First-principles data

BiSbV₂O₈ (space group P2, monoclinic)
functional: r²SCAN+D3(BJ)-ATM
highest zone-center phonon frequency of the computed cell: 903.4 cm-1

KYIn₂I₆ (space group R3, rhombohedral)
functional: HSE06 hybrid DFT
highest zone-center phonon frequency of the computed cell: 153.2 cm-1